compound, space group, system, theory, result
Cs₄RbAu₄, I4/m, -, r²SCAN, crystallographic density Dx 4.98 g/cm^3; energy above the convex hull of competing phases 64 meV/atom; atomization energy per atom 2.17 eV atom⁻¹; DOS at the Fermi level 0.44 per eV per atom
GdIn₃O₆, Ia-3, -, r²SCAN, crystallographic density Dx 7.19 g/cm^3; energy above the convex hull of competing phases 58 meV/atom; atomization energy per atom 5.09 eV atom⁻¹
Sr₆Ti₉ReO₂₆, P-3m1, -, r2SCAN+U, crystallographic density Dx 5.27 g/cm^3; energy above the convex hull of competing phases 45 meV/atom; DOS at the Fermi level 0.07 per eV per atom
Pb5Ti6SnO18, C2/m, -, r2SCAN+rVV10, crystallographic density Dx 6.67 g/cm^3; energy above the convex hull of competing phases 28 meV/atom; atomization energy per atom 5.90 eV atom⁻¹
SrSn₂Se₅, P6₃/mcm, -, r²SCAN, crystallographic density Dx 5.16 g/cm^3; energy above the convex hull of competing phases 294 meV/atom; atomization energy per atom 3.24 eV atom⁻¹; DOS at the Fermi level 0.58 per eV per atom
GaSnSe2, P3m1, -, rev-vdW-DF2, crystallographic density Dx 5.29 g/cm^3; DOS at the Fermi level 0.008 per eV per atom
Ga₂ZrO₅, C2/m, -, r²SCAN, crystallographic density Dx 5.35 g/cm^3; energy above the convex hull of competing phases 129 meV/atom; atomization energy per atom 5.78 eV atom⁻¹
RuSi₂O₆, P2₁, -, r²SCAN, crystallographic density Dx 3.71 g/cm^3; atomization energy per atom 5.98 eV atom⁻¹; DOS at the Fermi level 0.137 per eV per atom
Ni2CoMoO6, P-1, -, r2SCAN+U, crystallographic density Dx 5.67 g/cm^3
BaLa₅Ga₃, Pnma, spin-unpolarized, r²SCAN, crystallographic density Dx 5.95 g/cm^3; atomization energy per atom 3.80 eV atom⁻¹; DOS at the Fermi level 1.095 per eV per atom
La₂PtO₅, P2₁/c, -, r2SCAN+rVV10, crystallographic density Dx 8.65 g/cm^3; energy above the convex hull of competing phases 1 meV/atom; atomization energy per atom 6.27 eV atom⁻¹
YGe₃N₃, P-3m1, -, r²SCAN, crystallographic density Dx 5.18 g/cm^3; energy above the convex hull of competing phases 337 meV/atom; atomization energy per atom 4.61 eV atom⁻¹; DOS at the Fermi level 0.24 per eV per atom